First-principles data

1. Ni8Ga [I4/mmm]: r2SCAN+rVV10 volume 10.6 Å³/atom
2. orthorhombic LiS₃Ta [No. 62], (010) in-plane biaxial strain of +1%: evGW0@r2SCAN theoretical bandgap energy 1.65 eV
3. orthorhombic Al₂CoO₈Se [No. 65]: SevenNet-l3i5 (machine-learned potential) (remark: without LO-TO splitting) highest-frequency Γ mode without LO–TO splitting 685 cm^-1
4. BS [P-3m1]: HSE06+BSE binding energy of the first direct exciton 0.321 eV, photon energy of the first optically allowed exciton resonance 3.828 eV, strong-absorption onset (α = 10 μm⁻¹) 3.687 eV, reflectivity R(λ = 589 nm) 20.49 %, real part of the complex refractive index at 589 nm 2.654
5. InGaMgS4 [R3m]: SCAN+rVV10 m_h* (harmonic average over directions) 1.153 m_e
6. rhombohedral Hg₃Te₇Zn₄ [No. 160], ordered R3m structure with 29% unlike-atom pairs: HSE06 theoretical E_g^dir 0.757 eV
7. cubic GaHfIr₂ [No. 225]: PBEsol+SOC theoretical bandgap energy 0.00 eV
8. Cs2RbAgF6 [Fm-3m]: r2SCAN volume 20.7 Å³/atom
9. tetragonal MnPb₃Ru₄ [No. 139], (001) in-plane biaxial strain of +0.8%: HSE06 theoretical bandgap energy 0.00 eV
10. beta-SnSe [Cmcm]: r2SCAN+rVV10 (remark: doubtful: the gap is so narrow that the bands may be inverted) m_h* (harmonic average over directions) 0.099 m_e [experiment: SnSe (orthorhombic, Pnma): hole mass 0.15 m_e (density-of-states)]
11. ScFeC2 [Amm2], on the lattice of ErFeC2: PBEsol (remark: doubtful) net spin moment 0.18 μ_B/atom
12. tetragonal Cu₅NiPt₄ [No. 123]: vdW-DF-C09 near-Fermi-level density of states (DOS, window half-width ≈ 0.2 eV) 1.003 states/eV per atom, spin polarization near the Fermi level -19.64 %, maximum site-projected spin moment 0.296 Bohr magnetons